According to r²SCAN+D4, (C₂N₂)(Cl₂) [Immm, no. 71] has a mass density of 1.50 g/cc.